First-principles data

When CuSe3Br (space group Pmna, no. 53) is calculated with r2SCAN+rVV10, the calculated Kane energy parameter of the lowest vertical band-to-band transition is 0.00 eV. As measured, CdSe (P63mc) has a static permittivity of 9.7 (low frequency). When zinc-blende CdSe (space group F-43m, no. 216) is calculated with r2SCAN, the static relative permittivity is 10.1. When NaTaN2 (sodium tantalum nitride) (space group R-3m, no. 166) is calculated with r2SCAN, the frequency of the lowest-lying optic mode at the zone centre is -67 1/cm and the maximum zone-center phonon frequency without the nonanalytic correction is 676 1/cm. We ran r2SCANh on Al2Li2SiS6 (space group C2, no. 5) and found that its mean atomic volume is 20.3 A^3/atom.